Computed values

Calculations on La₅PtZn₄ (P4/mmm, tetragonal) with DFT-PBEsol yield a B0 of 59 GPa.
With DFT-r2SCAN, we obtain for SrPdIn2Ga2 (Cmc21) a ρ of 6.959 g/cm^3, an average nearest-neighbor distance of 2.799 Å, an a-axis lattice constant of 4.435 Å, a cell parameter along the b axis of 16.90 Å, a c-axis lattice parameter of 7.170 Å and an average In nearest-neighbor distance of 2.698 Å.
With r²SCAN+rVV10, we obtain for a two-dimensional (2D) nanosheet of CoC₄N₂H₄Cl₂ (Cmmm, orthorhombic) (3-layer stack) a maximum atom-resolved spin moment of 2.611 μB.
With BEEF-vdW, we obtain for V₃Cr₂(001) surface (I4/mmm, tetragonal) (21.8 Å slab) a specific surface energy of 2.7 J/m².
Calculations on NaSO₄(001) surface (P1̄, triclinic) (11.5 Å slab) with DFT-PBEsol yield a calculated electronic band gap of 3.9 eV.
With DFT-r2SCAN, we obtain for Zn₂WO₄(001) surface (C2/c, monoclinic) (6.5 Å slab) an average nearest-neighbor distance of 1.870 Å, a slab thickness between the outermost nuclei of 5.392 Å and a shortest interatomic distance of 1.749 Å.
Calculations on TiNiCuAl (F4̄3m, cubic) with DFT-HSE06 yield a calculated electronic band gap of 0.0 eV.
Calculations on Ta₅Mo₄Ni (P4/mmm, tetragonal) with vdW-DF2 yield a N(E) within ~0.2 eV of EF of 0.806 states/eV per atom.
With BEEF-vdW, we obtain for AgInSeTe(112̄0) surface (R3m, rhombohedral) (6.7 Å slab) a valence band maximum below the vacuum level of 5.4 eV.
With CAM-B3LYP, we obtain for low-pressure magnesium boron nitride a calculated maximum bandgap in the neighbourhood of the Fermi energy of 5.790 eV and a calculated energy gap between occupied and unoccupied states of 5.790 eV.
Calculations on MnAu₂Ga (Fm3̄m, cubic) with DFT-r2SCAN yield a cell volume per atom of 16 Å3/atom.
With PET-MAD-S 1.6+D3(BJ) (machine-learned potential), we obtain for a cadmium-on-aluminum substitution (site 3 of 3) in Ag₃InAl₂Se₆ (I4̄, tetragonal) (1/4 substitution) a ΔE_sub of 1.5 eV.
Calculations on Ca₂ZrSnS₆(010) surface (P2₁/c, monoclinic) (3.5 Å slab) with PBE0@PBE yield a CBM depth below vacuum of 3.4 eV.
Calculations on a germanium-on-indium substitution in MgIn₂Bi (P4/mmm, tetragonal) (1/16 substitution) with DFT-HSE06 (remark: doubtful) yield a ΔE_sub of 0.5 eV.
With DFT-HSE06, we obtain for Na₉TaV₂Te₁₂ (P3m1, trigonal) a calculated electronic band gap of 1.0 eV.
With SOGGA11, we obtain for Al substituting for Ge in Ta2Ge (Pnma) (1 in 8) a N(E) within ~0.4 eV of EF of 0.348 states/eV per atom.
Calculations on Ta₄AlGe(100) surface (I422, tetragonal) (12.5 Å slab) with DFT-r2SCAN yield a N(E) within ~0.2 eV of EF of 0.641 states/eV per atom.
Calculations on ordered Rb₀.₅K₀.₅C (Pnma, orthorhombic) with PET-MAD-S 1.6 (machine-learned potential) yield a G_VRH of 9.90 GPa, a VRH Young's modulus of 25.64 GPa, a Poisson's ratio νH in the Hill approximation of 0.294, a longitudinal sound speed in the polycrystalline material of 3.750 km/s, a vt (polycrystal) of 2.025 km/s and a θD^el of 228.5 K.
With r²SCAN+D3(BJ)-ATM, we obtain for Rh₆PtGa (C2/m, monoclinic) a N(E) within ~0.4 eV of EF of 1.153 states/eV per atom.
With DFT-HSE06, we obtain for a germanium-on-antimony substitution (site 1 of 2) in SnSb₄Te₇ (P3̄m1, trigonal) (1/12 substitution) (remark: doubtful: it includes the strain energy of another functional's geometry) a ΔE_sub of 0.3 eV.
Calculations on a silicon-on-phosphorus substitution (site 1 of 2) in NaYP₂O₇ (sodium yttrium pyrophosphate) (P2₁, monoclinic) (1/8 substitution) with DFT-HSE06 yield an a-axis lattice constant of 7.165 Å, a cell parameter along the b axis of 5.316 Å, a c-axis lattice parameter of 8.784 Å, an average distance from the dopant site to its 4 nearest neighbors of 1.617 Å and a volume change per atom of 0.227 %.
With DFT-HSE06, we obtain for ScHfIr₂(100) surface (I4/mmm, tetragonal) (6.6 Å slab) a work function φ of 4.3 eV.
Calculations on a neutral missing niobium atom (site 2 of 3) in Nb₃WV₂C₆ (Pm, monoclinic) (24-atom host supercell, chemical potentials taken from the elemental phases) with PET-OMAD-S (machine-learned potential) yield a formation energy of 4.2 eV.
With r²SCAN+D4, we obtain for Ag substituting for Cu in CsCuBr3 (C2221) (1 in 8) (remark: doubtful: it includes the strain energy of another functional's geometry) a ΔE_sub of 0.1 eV.